We ran HSE06 hybrid DFT on the (100) surface of Hf8Sn in I4/mmm (14.2 Å film) and found that its workfunction is 3.50 eV. When Sc6RuGa2 in P-62m is calculated with r2SCAN+SOC (remark: doubtful: it includes the strain energy of another functional's geometry), the E_form is -0.52 eV per atom. When tetragonal Y4Ag3Zn(110) surface in #123 (12.6 Å slab) is calculated with HISS (remark: doubtful: it includes the strain energy of another functional's geometry), the surface energy γ is 1.12 J m⁻². We ran HSE06 hybrid DFT on TiCu5Ag3 in Imm2 and found that its computed band gap Eg is 0.00 eV. We ran DFT (PBEsol) on orthorhombic MgCdZnS3(010) surface in #44 (7.9 Å slab) and found that its surface energy γ is 0.51 J m⁻². We ran r2SCAN meta-GGA on W_Nb in orthorhombic NbAu in #67 (1 of 16 replaced) and found that its substitutional energy is 0.76 eV. We ran GAM on monoclinic MgY2Zn2Cd2 in #12 and found that its electronic density of states near the Fermi level (within about 0.4 eV) is 0.621 states/eV per atom. When Va_Se^{0} in monoclinic Sb2S2Se in #12 (vs. pure elements, 30 atoms/cell) is calculated with rVV10, the formation energy is 1.38 eV. When a (100) film of MgAgCu2 (about 10 Å thick ({110} on the underlying tetragonal axes), with Au for the outermost Ag) is calculated with HSE06 hybrid DFT, the computed band gap Eg is 0.00 eV. We ran HISS on a neutral S-on-Se antisite (site 3 of 4) in a sheet of Sn3GeS4Se4 (36-atom cell) and found that its computed widest band gap in the vicinity of the Fermi level is 1.601 eV and its computed electronic gap between occupied and empty levels is 1.601 eV. We ran r2SCAN+rVV10 on trigonal KAgOsCl6 in #149 and found that its maximum site-projected spin moment is 1.448 μB. When tetragonal ordered Sc0.5In0.25Al0.25N in #123 is calculated with r2SCAN+D3(BJ)-ATM, the mean atomic volume is 11.0 Å^3/atom.